r²SCAN gives orthorhombic Au<sub>3</sub>Ca<sub>2</sub>Sr (Cmmm, #65) a real part ε<sub>1</sub> of the complex permittivity for 633 nm light of -4.5 and an Im(ε) at 633 nm of 3.9.
r²SCAN gives tetragonal Hf<sub>4</sub>InRu<sub>5</sub> (P4/mmm, #123) a real part ε<sub>1</sub> of the complex permittivity for 633 nm light of 8.7 and an Im(ε) at 633 nm of 21.
r²SCAN gives tetragonal Ba<sub>2</sub>Ge<sub>3</sub>In<sub>5</sub> (P-4m2, #115) a real part ε<sub>1</sub> of the complex permittivity for 633 nm light of -2.2 and an Im(ε) at 633 nm of 23.
r²SCAN gives orthorhombic AlAu<sub>8</sub>Hf<sub>2</sub> (Immm, #71) a real part ε<sub>1</sub> of the complex permittivity for 633 nm light of -3.2 and an Im(ε) at 633 nm of 20.
r²SCAN gives orthorhombic LaMg<sub>4</sub>Pt<sub>2</sub>Sr (Amm2, #38) a real part ε<sub>1</sub> of the complex permittivity for 633 nm light of -6.5 and an Im(ε) at 633 nm of 17.
r²SCAN gives hexagonal AuSnSr (P-6m2, #187) a real part ε<sub>1</sub> of the complex permittivity for 633 nm light of 3.3 and an Im(ε) at 633 nm of 21.
r²SCAN predicts that tetragonal AsCu<sub>2</sub>La<sub>2</sub>O<sub>2</sub>Te (P4mm, #99) has a real part ε<sub>1</sub> of the complex permittivity for 633 nm light of 6.7 and an Im(ε) at 633 nm of 0.87.
r²SCAN+rVV10 gives monoclinic La<sub>5</sub>S<sub>7</sub> (C2/m, #12) a real part ε<sub>1</sub> of the complex permittivity for 633 nm light of 5.6 and an Im(ε) at 633 nm of 0.47.
r²SCAN gives Ti2IrCu (Cmcm) a real part ε<sub>1</sub> of the complex permittivity for 633 nm light of -3.1 and an Im(ε) at 633 nm of 19.
r²SCAN gives orthorhombic AgIn<sub>5</sub>Sr<sub>2</sub> (Cmcm, #63) a real part ε<sub>1</sub> of the complex permittivity for 633 nm light of -5.8 and an Im(ε) at 633 nm of 25.
r²SCAN gives Ag2Zn8Al3 (P2/m) a real part ε<sub>1</sub> of the complex permittivity for 633 nm light of -22 and an Im(ε) at 633 nm of 26.
r²SCAN+rVV10 predicts that monoclinic Se<sub>6</sub>Sn<sub>2</sub>Tl<sub>3</sub>Y (C2/m, #12) has a real part ε<sub>1</sub> of the complex permittivity for 633 nm light of 11 and an Im(ε) at 633 nm of 7.4.